{"formula": "interstitial Co in amorphous GeSe", "case": "q = +3, average of the lowest-energy sites of the cells", "xc": "r2SCAN", "remark": "a learned potential made the glass", "Bader effective charge of Co, positive for electron loss [e]": 0.27, "total magnetization [μB]": 0.0}